At the r²SCAN level, a Zn atom (bonded to 4 O; 3.55 Å from the defect) at an O vacancy holding one H (charge -1; as H on metal; the missing O was bonded to 3 Ga; nearest metals Ga at 1.8 Å, Ga at 1.9 Å, Ga at 2.3 Å, Zn at 3.1 Å and Zn at 3.2 Å) in amorphous GaZnO_x (Ga/Zn = 1/1) (remark: not checked against measurements; a learned potential made the glass; metals trap two of the electrons, and in HSE06 such forms are almost never as stable as charge +1; without the cell's charged background, about 0.2 eV higher per unit of positive charge; with the core hole its sign may differ) shows a Zn 1s binding energy shift without final-state effects, relative to the Zn average in the defect-free film of 0.14 eV and a Zn 1s binding energy shift in the initial-state approximation, relative to the same atom without the defect of 0.05 eV.

At the r2SCAN+rVV10 level, the etch step (*Si)2(*SiH)SiH + HCl(g) → (*Si)2SiHCl + *SiH2 (HCl breaking the Si-Si dimer bond; biaxially strained by +2%) on hydrogen-passivated Si(100)-2×1 surface with one hydrogen atom on each dimer atom (1.23 nm² supercell) (remark: this method missed its lab check on barriers) shows a ΔE‡ relative to the adsorbed reactants of 1.31 eV, a transition-state energy relative to the separated reactants of 1.17 eV, a reverse barrier height of 2.16 eV and a largest energy rise from any state to a later one on the reaction profile (overall barrier) of 1.31 eV.